Calculated properties

crystal & system & method & remark & smallest-magnitude principal value of the ⁹¹Zr hyperfine tensor [MHz] & ⁹¹Zr principal hyperfine coupling constant of intermediate magnitude [MHz] & ⁹¹Zr hyperfine interaction tensor eigenvalue of greatest magnitude [MHz] \\
\hline
m-O$_2$Zr & Cd$_{\mathrm{Zr}}$ defect, charge -1, spin 1/2, about C1 symmetry, nucleus: Zr with 7 O at 1.99 to 2.32 Å, 4.71 Å from the atom with the most spin & DFT-HSE06 & this charge is never the stable one; the isotropic part is numerically unsure by about 3 MHz; the isotropic part lacks core polarization & -6.88 & -7.02 & -10.2 \\